| Formula | Space group | Case | Functional | Remark | Result |
|---|---|---|---|---|---|
| Se7O6F30 | R-3 | - | DD-r2SCANH | - | calculated band gap E_g 6.7 eV |
| rhombohedral Pb5Mg2Se2Te5 | R3m | +1.5% biaxial strain in the (0001) plane, other dimensions held | HSE06 | - | average distance from each atom to its closest neighbor 3.101 Å; minimum first-shell coordination distance d_min of Se 2.908 Å; longest Se bond length in the first coordination shell 3.175 Å |
| tetragonal ordered Mo0.5W0.5O3 | P4mm | -3% biaxial strain in the (001) plane | PET-MAD-S 1.6 (machine-learned potential) | without LO-TO splitting | highest Γ-point phonon frequency 1082 cm-1 |
| tetragonal NbCu4 | I4/m | - | PET-OMat-S (machine-learned potential) | - | lowest Γ-point phonon frequency excluding acoustic modes (imaginary reported as negative) 121.6 cm-1 |